| formula | space group | case | theory | electron affinity (EA) [eV] |
|---|---|---|---|---|
| (11$\bar{2}$0)-oriented LiNbO3-type ULiO$_{3}$ surface | - | thickness t = 10.8 Å | LDA+U | 3.54 |
| Pb2Sn4S3Se3 | P2/m | (110) surface, 10.8 Å film | LDA | 4.53 |
| (11$\bar{2}$0)-oriented ScSH surface | P$\bar{6}$m2, No. 187 | thickness t = 6.9 Å | PBEsol | 3.74 |
| (010)-oriented LiCs$_{2}$Sb surface | Cmcm, No. 63 | thickness t = 21.8 Å | r2SCAN | 2.04 |
| ZrHf$_{2}$Se$_{4}$Te$_{2}$ | Cm, No. 8 | 2D form, 1L | r2SCAN+D3(BJ) | 4.87 |
| (100)-oriented GaInSSe surface | Pmn2$_{1}$, No. 31 | thickness t = 7.7 Å | HSE06+D3(BJ) | 4.32 |
| (10$\bar{1}$1)-oriented trigonal dilithium hexafluorozirconate surface | - | thickness t = 9.5 Å | PBEsol | 3.32 |
| (100)-oriented InCdCsP$_{2}$ surface | C2/m, No. 12 | thickness t = 6.8 Å | HSE06 | 2.26 |